First-principles data

PBEsol on HSE06 geometries gives Pt incorporated on the Ga sublattice (Pt<sub>Ga</sub>) in hexagonal GaN (charge +1, spin 1, about Cs symmetry, nucleus: Ga with 4 N at 1.93 to 1.96 Å, 3.18 Å from the atom with the most spin, mean of 2 alike) (remark: the ground state is unsure; the isotropic part lacks core polarization) an isotropic hyperfine parameter a(⁶⁹Ga) of 2.96 MHz and a Ga-69 dipolar hyperfine constant A<sub>dip</sub> (A∥ = A<sub>iso</sub> + 2A_dip) of -1.49 MHz.
DD-PBE0 on HSE06 geometries gives Be on Ga's site next to a vacancy of Ga in beta-Ga2O3 [C2/m] (charge -1, spin 1/2, on the Ga site with 4 O at a mean 1.84 Å and the Ga site with 6 O at a mean 2.00 Å, about C1 symmetry, nucleus: Ga with 5 O at 1.86 to 2.05 Å, 2.72 Å from the atom with the most spin) (remark: this charge is never the stable one; the ground state is unsure; the isotropic part lacks core polarization) an isotropic hyperfine parameter a(⁶⁹Ga) of -10.7 MHz and a Ga-69 dipolar hyperfine constant A<sub>dip</sub> (A∥ = A<sub>iso</sub> + 2A_dip) of 1.01 MHz.
PBEsol on HSE06 geometries gives the Cd–vacancy complex (Cd<sub>Ga</sub>–V<sub>P</sub>) in 3C-GaP (charge +1, spin 1/2, about Cs symmetry, nucleus: Ga with 4 P at 2.36 to 2.39 Å, 3.7 Å from the atom with the most spin, mean of 2 alike) (remark: this charge is never the stable one; the isotropic part lacks core polarization) an isotropic hyperfine parameter a(⁶⁹Ga) of 23.5 MHz and a Ga-69 dipolar hyperfine constant A<sub>dip</sub> (A∥ = A<sub>iso</sub> + 2A_dip) of 1.58 MHz.
DD-PBE0 on HSE06 geometries gives the As–Be complex (As<sub>Ga</sub>–Be<sub>Ga</sub>) in ZB GaAs (charge 0, spin 1/2, about Cs symmetry, nucleus: Ga with 4 As at 2.45 to 2.46 Å, 6.13 Å from the atom with the most spin) (remark: the isotropic part lacks core polarization) an isotropic hyperfine parameter a(⁶⁹Ga) of 46.8 MHz and a Ga-69 dipolar hyperfine constant A<sub>dip</sub> (A∥ = A<sub>iso</sub> + 2A_dip) of 1.46 MHz.